According to r²SCAN+U, BaMnB$_2$O$_5$ (P2$_1$/c) has an electron mass (at 28° from a) of 0.57 m_e, an electron mass (along b) of 0.65 m_e and an electron mass (at 28° from the normal to the ab plane) of 0.70 m_e.

At the DFT (r2SCAN) level, Cs3Na2HgF9 (P-3m1) shows a net moment of 0.13 μB per atom.

At the r²SCAN+rVV10 level, Cs$_2$MgZnAs$_2$ (Ibam) shows a mean Bader charge (Cs) of 0.68 e, a mean Bader charge (Mg) of 1.58 e, a mean Bader charge (Zn) of 0.49 e and a mean Bader charge (As) of -1.71 e.

According to r²SCAN+rVV10, C$_{13}$H$_{10}$CrO$_5$S (P-1) has a field gradient Vzz (Cr) of 4.32 ×10²¹ V/m², a field gradient's asymmetry (Cr) of 0.49, a quadrupole coupling size (Cr) of 15.7 MHz, a highest NQR line (Cr) of 8.14 MHz, a field gradient Vzz (S) of -20.7 ×10²¹ V/m² and a field gradient's asymmetry (S) of 0.67.

According to hybrid DFT (HSE06), CdNi$_2$AsO$_6$ (P1) has a theoretical least direct gap of 2.09 eV.

At the r²SCAN+rVV10 level, AgCuS$_6$ (C2/m) (remark: metallic, and in good metals electrons carry most of the heat) shows a bulk over shear modulus of 2.05, a longitudinal sound speed of 3.37 km/s, a transverse sound speed of 1.83 km/s, a mean sound speed of 2.04 km/s, a Debye temperature of 221 K and a minimum lattice thermal conductivity of 0.52 W/(m K).

According to DFT (r2SCAN), ZrWGe (Pnma) has an absorption of a small sphere in water (400 to 700 nm) of 12 μm²/μm³ and an absorption of a small sphere in water (700 to 1350 nm) of 5.2 μm²/μm³.

According to r²SCAN+rVV10 shifted to the HSE06 gap, AuAlSe$_2$ (P4$_2$/m) has a refractive index at 589 nm (across c) of 2.48 and a refractive index at 589 nm (along c) of 2.46.

At the DFT (r2SCAN) level, ZrAu$_2$Zn (Fm-3m) shows an electrons per atom (filled shells, Zr 4d) of 3.4, a band centre from the Fermi level (filled shells, Zr 4d) of -2.74 eV, an electrons per atom (filled shells, Au 5d) of 9.6, a band centre from the Fermi level (filled shells, Au 5d) of -5.15 eV, an electrons per atom (filled shells, Zn 3d) of 10 and a band centre from the Fermi level (filled shells, Zn 3d) of -7.54 eV.

According to hybrid DFT (HSE06), RbFeS$_2$ (Immm) has a theoretical least direct gap of 2.60 eV.

At the DFT (r2SCAN) level, LaMgPt4 (F-43m) shows a plasma frequency of 4.41 eV, a rms Fermi velocity of 5.90 ×10⁵ m/s and a resistivity times mean free path of 15.4 ×10⁻¹⁶ Ω m².

At the r²SCAN+rVV10 level, SrScInCl$_6$ (P-31c) shows a hole mass (in the ab plane) of 0.94 m_e and a hole mass (along c) of 0.95 m_e.

At the DFT (r2SCAN) level, VCrC (Fdd2) shows a mean Bader basin volume (V) of 10.1 Å³, a mean Bader basin volume (Cr) of 10.6 Å³ and a mean Bader basin volume (C) of 10.5 Å³.

According to DFT (r2SCAN), Cu13P2 (P-1) has an energy of formation of 0.02 eV per atom.

At the DFT (r2SCAN) level, Pd$_2$PtGe$_2$ (Cmc2$_1$) shows a unscreened plasma energy of free electrons of 4.08 eV, a least unscreened plasma energy over polarisations of 2.83 eV, a lowest plasmon of 17.37 eV, a plasmonic quality −ε1/ε2 at 633 nm of 0.18, a sunlight absorbed by an opaque piece of 40 % and a daylight through a 10 nm film of 25 %.

According to r²SCAN+rVV10, BaGdCuSe$_3$ (Cmcm) has a largest spin moment within a sphere of 6.97 μB and a best other order less best altermagnet of -0.4 meV per magnetic atom.

According to DFT (r2SCAN), Ti$_2$NiZn$_2$ (P4/nmm) has a net moment of 0.00 μB per atom.

According to DFT (r2SCAN), V$_6$C$_2$N (P-3m1) has a nearest neighbours (V–N) of 1.99 Å and a nearest neighbours (V–C) of 2.00 Å.

At the DFT (r2SCAN) level, Ca$_2$Ru$_2$Si$_2$B (C2/m) shows a states at the Fermi level of 0.31 per eV per atom.

According to r²SCAN+rVV10, K$_6$InTe$_4$Cl (P6$_3$mc) has an energy above hull of 0.0 meV/atom, a cohesive energy of 2.97 eV/atom, a density of 3.39 g/cm³ and a formation energy with spin-orbit coupling of -1.337 eV/atom.

According to r²SCAN+rVV10, lithium hydrogen tartrate (C$_4$H$_5$LiO$_6$) (P2$_1$) has a field gradient Vzz (Li) of -0.064 ×10²¹ V/m², a field gradient's asymmetry (Li) of 0.46, a quadrupole coupling size (Li) of 0.062 MHz and a highest NQR line (Li) of 0.032 MHz.

At the DFT (r2SCAN) level, LaYPt2Si2 (P-3m1) (remark: metallic, and in good metals electrons carry most of the heat) shows a bulk over shear modulus of 2.82, a longitudinal sound speed of 4.42 km/s, a transverse sound speed of 2.17 km/s, a mean sound speed of 2.43 km/s, a Debye temperature of 262 K and a minimum lattice thermal conductivity of 0.64 W/(m K).

According to DFT (r2SCAN), RuRh$_7$ (Fm-3m) (remark: metallic, and in good metals electrons carry most of the heat) has an electronic thermal conductivity by Wiedemann Franz at 300 K of 100 W/(m K), a bulk over shear modulus of 1.71, a longitudinal sound speed of 6.44 km/s, a transverse sound speed of 3.69 km/s, a mean sound speed of 4.10 km/s, a Debye temperature of 511 K and a minimum lattice thermal conductivity of 1.3 W/(m K).

At the DFT (r2SCAN) level, YNi2In5 (Immm) shows a reflectance (450 nm) of 59 %, a reflectance (550 nm) of 57 %, a reflectance (633 nm) of 59 % and a reflectance (650 nm) of 60 %.